Calculations on monoclinic CuAl (001) on a half-Heusler LiAlGe (110) substrate with r2SCAN+rVV10 yield a shortest distance across of 2.46 Å and an interface dipole of 0.858 eV.
Calculations on orthorhombic W$_{2}$C (010) on a monoclinic InTaO$_{4}$ (010) substrate with r2SCAN+rVV10 (remark: this method failed a lab check: work of separation) yield a work of separation of 3.04 J/m².
Calculations on orthorhombic LaGaO$_{3}$ (001) on orthorhombic CaMnO$_{3}$ (001) with r2SCAN+rVV10 with HSE06 band edges yield a valence offset (film less substrate) of -0.0476 eV and a conduction offset (film less substrate) of 3.55 eV.
Calculations on Pm-3m CsPbCl3(100) on F-43m GaAs(100), fit 2 with r2SCAN+rVV10 yield a work of separation of 0.664 J/m², a shortest distance across of 2.39 Å and an interface dipole of -0.394 eV.
Calculations on the InGaP (In content 6.25%)/GaPSb (Sb content 50%) heterojunction on GaAs(001) with HSE06 with spin–orbit coupling yield an electron barrier from the first layer into the second of 0.264 eV, a hole barrier from the first layer into the second of -0.682 eV, a calculated first layer's gap of 1.67 eV and a calculated second layer's gap of 1.25 eV.
Calculations on Fm-3m TiN(100) on R-3m SmSI(0001) with r2SCAN+rVV10 yield a shortest distance across of 3.26 Å and an interface dipole of -0.938 eV.
With r2SCAN+rVV10, we obtain for tetragonal NbAs (101) on an orthorhombic Gd$_{3}$NbO$_{7}$ (111) substrate, coincidence cell 2 (remark: this method failed a lab check: work of separation) a work of separation of 2.13 J/m².
With r2SCAN+rVV10, we obtain for tetragonal GeO$_{2}$ (110) on an orthorhombic LaYO$_{3}$ (001) substrate, coincidence cell 2 a work of separation of 2.62 J/m² and a shortest distance across of 1.80 Å.
With r2SCAN+rVV10, we obtain for TiSi$_{2}$ (001) [Cmcm] on an orthorhombic P (010) substrate (remark: this method failed a lab check: work of separation) a work of separation of 0.689 J/m².
Calculations on In0.3125Al0.125Ga0.5625As/In0.4375Al0.5Ga0.0625P on In0.375Al0.625As(001) with HSE06 with spin–orbit coupling yield an electron barrier from the first layer into the second of 0.351 eV, a hole barrier from the first layer into the second of 0.539 eV, a calculated first layer's gap of 0.946 eV and a calculated second layer's gap of 1.84 eV.
Calculations on tetragonal MnPd (110) on a trigonal Si$_{3}$N$_{4}$ (10$\bar{1}$0) substrate with r2SCAN+rVV10 yield a shortest distance across of 1.99 Å and an interface dipole of -0.504 eV.
With r2SCAN+rVV10 with HSE06 band edges, we obtain for hexagonal CdSe (11$\bar{2}$0) on tetragonal CaO$_{2}$ (001) a valence offset (film less substrate) of 0.585 eV and a conduction offset (film less substrate) of -3.07 eV.
Calculations on orthorhombic SrGd$_{2}$O$_{4}$ (001) on cubic InP (110) with r2SCAN+rVV10 with HSE06 band edges (remark: 4f levels left out) yield a valence offset (film less substrate) of -1.36 eV and a conduction offset (film less substrate) of 2.34 eV.
Calculations on cubic NbO (100) on a cubic NiAl (110) substrate with r2SCAN+rVV10 yield a work of separation of 3.33 J/m², a shortest distance across of 2.44 Å and a contact potential of -1.76 eV.
With HSE06 with spin–orbit coupling, we obtain for the AlAsP (P content 18.75%)/AlGaAs (Al content 31.25%) heterojunction on GaAs(110) an electron barrier from the first layer into the second of 0.214 eV, a hole barrier from the first layer into the second of -0.482 eV, a calculated first layer's gap of 1.99 eV and a calculated second layer's gap of 1.72 eV.
Calculations on I4/mmm Sr4As2O(001) on Fd-3m Ge(111) with r2SCAN+rVV10 yield a work of separation of 1.04 J/m², a shortest distance across of 2.67 Å and an interface dipole of -1.96 eV.
Calculations on Pnma IrSi(101) on R3c BiAlO3(11-20) with r2SCAN+rVV10 with HSE06 band edges (remark: this method failed a lab check: a barrier's change between two metals on one substrate) yield an electron barrier of 1.04 eV and a hole barrier of 2.64 eV.
Calculations on Ca$_{2}$Ga$_{2}$Se$_{2}$S$_{3}$ (space group Pbca, orthorhombic) with r2SCAN meta-GGA yield a density of 3.53 g/cm³, an energy above competing phases of 111 meV/atom and a cohesive energy of 4.05 eV/atom.
With r2SCAN+rVV10, we obtain for Fm-3m Pb(100) on I4/mcm BaTe2(112) a shortest distance across of 3.07 Å and an interface dipole of -0.00625 eV.
Calculations on P-6m2 TaN(11-20) on P63/mmc Ru(0001), fit 3 with r2SCAN+rVV10 yield a work of separation of 4.26 J/m², a shortest distance across of 2.07 Å and a contact potential of -0.503 eV.
Calculations on Ba$_{3}$Y$_{4}$O$_{9}$ (space group R32, rhombohedral) with r2SCAN meta-GGA yield a shear modulus of 50 GPa and a Young's modulus of 131 GPa.
With r2SCAN+rVV10, we obtain for cubic BaS (100) on a trirutile MgTa$_{2}$O$_{6}$ (100) substrate a work of separation of 0.889 J/m², a shortest distance across of 2.49 Å and an interface dipole of -2.63 eV.
With HSE06 with spin–orbit coupling, we obtain for the MgSTe (Te content 75%)/ZnMgTe (Zn content 31.25%) heterojunction on MgS$_{0.3125}$Te$_{0.6875}$(001) an electron barrier from the first layer into the second of 0.0600 eV, a hole barrier from the first layer into the second of -0.334 eV, a calculated first layer's gap of 2.80 eV and a calculated second layer's gap of 2.53 eV.
With r2SCAN+rVV10, we obtain for hexagonal Pd$_{2}$Si (10$\bar{1}$0) on an orthorhombic Ag$_{2}$GeS$_{3}$ (100) substrate (remark: this method failed a lab check: work of separation) a work of separation of 1.11 J/m².